DFT results

formula & space group & system & method & net spin moment [μB/atom] \\
\hline
O$_{8}$TiV$_{3}$ & No. 10 & +1% biaxial strain in (001), no Poisson relaxation & PBEsol & 0.25 \\
CrSb$_{2}$W & No. 187 & with the lattice vectors of WMoSb$_{2}$ & PBE & 0.73 \\